Computed values

The (110) surface of Ti2WNi (P4/mmm) (10.9 Å film) was studied in r2SCAN+rVV10, where its electron work function equals 4.51 eV. The (110) facet of TaW2Mo8 (C2/m) (12.4 Å thick film) was studied in DFT (PBEsol), where its electron work function equals 4.13 eV. The (100) surface of YPtZnAl2 (I4mm) (12.2 Å film) was studied in rev-vdW-DF2, where its electron work function equals 4.45 eV. The (100) facet of WVO4 (P-42_1m) (9.4 Å thick film) was studied in DFT (PBEsol) (remark: doubtful: the cell isn't fully relaxed), where its electron work function equals 5.16 eV. A (110) film of Zr5In3 (t_film ≈ 8 Å, surface ∥ parent {101}_tet, Al replacing the outermost In) was studied in r2SCAN meta-GGA, where its electron work function equals 4.05 eV. The (100) surface of Co2NiAl (I-4m2) (9.1 Å film) was studied in mBEEF, where its electron work function equals 4.55 eV. Within HSE06 hybrid DFT, the (11-20) facet of NiTe (R3m) (20.7 Å thick film) is found to have an electron work function of 4.84 eV. The (10-10) surface of Hf2AlB6 (P6/mmm) (13.9 Å film) was studied in r2SCAN meta-GGA, where its electron work function equals 4.32 eV. Within HSE06 hybrid DFT, a (001) film of LaRuIn4 (about 15 Å thick (on the ordered crystal's own axes)) is found to have an electron work function of 3.38 eV. Within HSE06 hybrid DFT, the (110) surface of TiNbPdZn (P4mm) (5.9 Å film) is found to have an electron work function of 3.96 eV. The (100) surface of CaPtPdGa2 (P4/nmm) (4.1 Å film) was studied in r2SCAN meta-GGA, where its electron work function equals 3.78 eV. Within HSE06 hybrid DFT, the (11-20) facet of MgGa (P-6m2) (7.9 Å thick film) is found to have an electron work function of 3.10 eV. The (0001) facet of Sc4Pd2Ag (R-3m) (14.8 Å thick film) was studied in r2SCAN meta-GGA, where its electron work function equals 2.73 eV. Within DFT (PBEsol), a (10-10) film of CoPd (around 9 Å thick, {211} surface in the parent cubic setting) is found to have an electron work function of 4.86 eV. The (110) facet of BaMg (P4/mmm) (12.2 Å thick film) was studied in DFT (PBEsol), where its electron work function equals 2.54 eV. A (110) film of TiPd2Sn (thickness ~9 Å, Pt replacing the outermost Pd atoms) was studied in rev-vdW-DF2, where its electron work function equals 4.58 eV.